a-InGaZnO<sub>4</sub> (cooling rate 3 K/ps), Ga atom (bonded to 4 O at 1.83 to 1.88 Å), defect-free, quenched sample 2
functional: r²SCAN
remark: such values missed their lab check; a learned potential made the glass
⁷¹Ga QCC (C_Q): 22.9 MHz
EFG tensor asymmetry: 0.16